DFT results

DFT-r2SCAN run on Mg₂Na₃O₆Ru [C2/m, #12] finished: electron mass (along a) = 2.0 m_e, electron mass (along b) = 22 m_e, electron mass (normal to the ab plane) = 41 m_e